First-principles data

| compound | case | method | remark | generalized stacking fault energy (enthalpy) relative to AbA BcB [meV per unit cell] | vdW gap d_vdW (atomic plane to atomic plane) [Å] |
|---|---|---|---|---|---|
| a bilayer of MoSSe (S-Mo-Se from the bottom) on MoSSe (Se-Mo-S from the bottom) in AbA AbA stacking | under a vertical pressure of 8 GPa, sites lettered from the bottom, anions in capitals | r2SCAN+rVV10 | not checked against measurements | 337.53 | 3.135 |